[DFT (r2SCAN)] HfW4C5 (P6_3/mmc), (10-11) surface plane: E_surf = 3.40 J m⁻²